| Crystal | Method | Remark | Result |
|---|---|---|---|
| single Cu adatom on the Ru_0.75Ga_0.25 top layer of Ru(0001) | DFT-PBEsol | not checked against measurements; the added element's arrangement is assumed | hopping barrier along the easiest diffusion direction 0.334 eV |
| isolated Co adatom on one Mo layer pseudomorphic with Ta(110) | DFT-PBEsol | not checked against measurements; the added element's arrangement is assumed | hopping barrier along the easiest diffusion direction 0.496 eV; Ea (exchange mechanism, adatom with surface atom) 0.655 eV |